ZrF₄ (amorphous), reaction Zr(OCH3)2* + F* + CH3OH(g) → Zr(OCH3)3* + HF(g) at a top Zr atom (originally bonded to 6 F), lateral cell area of 1.39 nm² by r2SCAN+rVV10 (remark: not checked against measurements; a state may be metastable; one site of one small amorphous model) => reaction energy of the ligand's uptake 0.29 eV
fluorinated (1̄11)-oriented slab of monoclinic ZrO₂ with 18.0 × 10¹⁴ fluorine atoms per cm², reaction ZrBr* + F* + HBr(g) → ZrBr2* + HF(g) at a top Zr atom (originally bonded to 6 F; already out on the surface, 6.4 Å from its lattice site), with surface reconstruction, 1.33 nm² surface cell by RPBE//r2SCAN+rVV10 (remark: not checked against measurements; the surface has many rebuilt forms, and lower ones may exist; the surface is metastable, as it has a lower form) => reaction energy of the ligand's uptake 0.39 eV